HSE06+D3 gives MgCa3TeSeBr4 (R3m) a heat of formation of -2.01 eV/atom.
HSE06 predicts that Al2GaZn4Au3Li10As10 (C2) has a heat of formation of -0.58 eV/atom.